DFT results

Crystal, Space group, System, experiment, Theory, Remark, Result
zinc blende ZnS, -, "(110) face, 5.7 Å thick", -, PBEsol, -, specific surface energy 0.57 J m⁻²
PbF2, Fm-3m, "(111) face, 10.4 Å thick", -, LDA, -, ionization energy 7.09 eV
CoNiB, Ima2, -, -, vdW-DF2, -, net magnetization 0.16 Bohr magnetons per atom
B1 MgO, -, "(110) face, 6.0 Å thick", MgO (Fm-3m): mean surface energy 1 J/m² (298 K), LDA, doubtful: it includes the strain energy of another functional's geometry, specific surface energy 2.58 J m⁻²
Cd2HgZn2S5, R3m, "Cu replacing Zn (site 2 of 2), 1 out of 8", -, r2SCAN, -, computed max. energy gap near E_F 1.050 eV; computed energy gap between occupied and unoccupied states 0.000 eV
Mg3ZnO4, R-3m, -, -, PBEsol, -, a-axis length 2.992 angstrom; unit-cell parameter c 29.23 angstrom
VSnS4, C2/m, "atomically thin sheet, 1L nanosheet", -, SevenNet-l3i5 (machine-learned potential), doubtful: it includes the strain energy of another functional's geometry, ΔH_f -0.55 eV/atom
HfZr2N3, P-3m1, -, -, LDA, -, density of states within about 0.4 eV of the Fermi energy 0.272 states/eV per atom